When LaCeCu2Ge2 (P-6m2) is calculated with DFT-LDA, the density of states within about 0.4 eV of the Fermi level is 1.746 states/eV per atom, the spin polarisation near the Fermi level is 34.62 % and the largest spin moment on one atom is 0.480 μB. We ran DFT (PBEsol) on VCoGe (P4/nmm) and found that its density of states within about 0.4 eV of the Fermi level is 0.643 states/eV per atom and its energy relative to the F-43m order is 354.3 meV/atom. We ran r²SCAN+D3(BJ) on GeSn3S5Te3 (P3m1) and found that its density of states within about 0.4 eV of the Fermi level is 0.298 states/eV per atom. When Ti2FePd9 (P4/mmm) is calculated with HSE12s, the density of states within about 0.4 eV of the Fermi level is 0.192 states/eV per atom, the spin polarisation near the Fermi level is 9.31 % and the largest spin moment on one atom is 4.112 μB. We ran hybrid DFT (HSE06) on Ti2Mo8AlNi (P-1) (at 6 GPa) and found that its density of states within about 0.4 eV of the Fermi level is 0.665 states/eV per atom. We ran SCAN on Sn4Si3 (R3m) and found that its density of states within about 0.4 eV of the Fermi level is 0.111 states/eV per atom. When C14 TiCr2 (P6_3/mmc) ((10-10)-plane biaxial strain: -0.75%) is calculated with DFT (r2SCAN), the density of states within about 0.4 eV of the Fermi level is 0.662 states/eV per atom, the energy relative to the unstrained cell is 1.612 meV/atom and the mean in-plane stress, positive in tension is -2.615 GPa. We ran hybrid DFT (HSE06) on Sn3CGe2 (P-4m2) (uniaxially strained by +1.5% along [001], zero transverse strain) and found that its density of states within about 0.4 eV of the Fermi level is 0.082 states/eV per atom.